At the r²SCAN level, Hf$_3$TcAl$_2$ (P-3m1) shows an E$_{form}$ of -0.41 eV atom⁻¹.